According to optB88-vdW//rev-vdW-DF2, atomic Cl adsorbed on Si-terminated ZrSi2(021) (axes c < a < b) (remark: the same calculation in rev-vdW-DF2 missed its lab check on binding energies) has a harmonic free energy of adsorption at 10 Pa (200 °C) of -2.89 eV, a harmonic free energy of adsorption at 10 Pa (300 °C) of -2.68 eV and a harmonic free energy of adsorption at 10 Pa (400 °C) of -2.47 eV.